[PET-OMat-S (machine-learned potential)] Si3Ge2Sn (Imm2, #44): elastic Debye temperature = 372.0 K
[HSE06] ZnCd4S4Te (I-4): elastic Debye temperature = 227.3 K
[PBEsol] V6WMo (Amm2): elastic Debye temperature = 335.9 K
[PET-OMAD-S (machine-learned potential)] SnSi5C6 (C222, #21): elastic Debye temperature = 884.3 K
[PBEsol] Al2Ga5PAs6 (R3m, #160): elastic Debye temperature = 356.1 K, hole mass (harmonic mean over directions) = 0.134 m_e
[PET-MAD-S 1.6+D3(BJ) (machine-learned potential)] B2NP (Pmc21, #26): elastic Debye temperature = 1274 K
[HSEsol] SnW2P (P4mm, #99): elastic Debye temperature = 406.8 K
[PBEsol] AgPt2Y (I4/mmm, #139): elastic Debye temperature = 269.5 K
[rigid-ion Morse (force field)] Mg2GeO4 (Imma, #74): elastic Debye temperature = 624.7 K
[PET-OMAD-S (machine-learned potential)] Al3PAsSb (Cm, #8): elastic Debye temperature = 361.3 K
[r²SCAN+rVV10] ordered In2S0.5Se0.5 (C2/m, #12): elastic Debye temperature = 194.7 K
[PBEsol] Be2Ge2P3Sb (C2): elastic Debye temperature = 455.6 K
[PBEsol] Ta2O5 (Cmmm, #65), at a pressure of 4.5 GPa: elastic Debye temperature = 420.3 K
[GFN1-xTB (tight binding)] ordered Ge0.7Si0.3 (R3m, #160): elastic Debye temperature = 345.5 K
[PBEsol] HfTaZrSi6 (P2): elastic Debye temperature = 544.2 K
[PET-OMat-S (machine-learned potential)] Ni3CoPdPt (R3m, #160): elastic Debye temperature = 341.4 K